Task: estimate the PBE result for a (10-10)-oriented surface of TiMoN2 (P-3m1) (5.0 Å film).
Answer: work function Φ 4.30 eV

Task: estimate the HSE06@PBE result for HgMgZn2S2Se2 (P1).
Answer: calculated band gap Eg 1.92 eV

Task: estimate the PBE result for Cu substituting for Ni (site 2 of 5) in MnFe2Co2Ni7 (Pmmm) (7.14% Cu).
Answer: electronic density of states near the Fermi level (within about 0.4 eV) 0.859 states/eV per atom, electron spin polarization in an energy window around EF -41.14 %, total spin magnetic moment of the cell 32.36 μB and largest local magnetic moment (spin contribution) 3.268 μB

Q: What does PBEsol give for TiMoGe2Si2 (C2)?
A: The electronic density of states near the Fermi level (within about 0.4 eV) is 0.419 states/eV per atom.

Q: What does PBEsol give for ScCu2PS2 (I4/mmm)?
A: The E_f is -0.54 eV per atom.

Task: estimate the HSE06@PBE result for a neutral oxygen interstitial in Ga2InN3 (P-3m1) (24-atom cell).
Answer: calculated widest DOS gap near the Fermi level EF 1.786 eV and calculated electronic gap between occupied and empty levels 1.786 eV

Q: What does r2SCAN give for a (10-10)-oriented surface of InSn (P63/mmc) (8.0 Å film)?
A: The calculated band gap Eg is 0.00 eV.
In the lab, bulk InSn (phase not stated) shows a band gap of 0 eV (a metal, no gap).

Task: estimate the r2SCAN result for substitutional mercury on the indium site in InGa3Al2N6 (P-4m2) (1 in 4) (remark: doubtful).
Answer: calculated widest DOS gap near the Fermi level EF 1.313 eV

Task: estimate the PBE result for Ti2TaPd3SiGe2 (Pm) (remark: doubtful: it includes the strain energy of another functional's geometry).
Answer: ΔH_mix relative to Ti2TaPd3Ge3 (Amm2) and Ti2TaPd3Si3 (Amm2) -0.468 meV/atom

Task: estimate the r2SCAN result for a (001)-oriented surface of rutile (titanium(IV) oxide) (7.4 Å film).
Answer: CBM depth below vacuum 4.02 eV
Measurements on TiO2 (rutile, P42/mnm) find an electron affinity of 3.9 eV (approximate).

Task: estimate the PBEsol result for Zn2Sn2AsP3 (C2).
Answer: E_f -0.18 eV per atom

Q: What does rev-vdW-DF2 give for a two-dimensional crystal of Tl4O3 (P21/m) (1 layer)?
A: The CBM depth below vacuum is 3.66 eV.